According to HSE06, O-deficient site (V_O) with 2 H added, close to the a-HfO2/a-In2O3 interface (within non-crystalline HfO2, 0.0 Å from interface no. 1) (remark: one site in one model; one charge is only metastable; the glass itself may hold the carrier; the passivant doesn't stay bonded at the defect; a nearby site is lower; a lower state of another sort isn't counted; its depth differs with its charge; this method missed its lab check) has a defect level (+4/+2) above E_V of a-In2O3 of 2.46 eV.